Computed values

[r²SCAN+rVV10] CsPbVS4 [P21/m] (remark: has imaginary modes; without LO-TO splitting): top zone-centre optical mode = 499 cm^-1
[r²SCAN+U] 21R-Ba7Ca2Mn5O20: dω/dP of the highest-frequency phonon = 3.9 cm-1/GPa, Grüneisen parameter of the highest-frequency mode = 0.42, lowest Grüneisen parameter among modes from 50 cm-1 upward = 0.24, bulk modulus (K) = 95 GPa
[r2SCAN] Ca3NbN3 [Cmcm], 300 K: lattice thermal conductivity along the a axis = 5.4 W/(m K), b-direction phonon thermal conductivity kph = 6.4 W/(m K), κL,c = 7.4 W/(m K)
[r2SCAN] NaInSi2O6 pyroxene, 600 K: κL ∥ a (within one 100 nm grain) = 1.7 W/(m K), lattice thermal conductivity κL of an individual 100 nm crystallite along the b axis = 1.6 W/(m K), lattice thermal conductivity along the c axis within a single 100 nm grain = 3.5 W/(m K)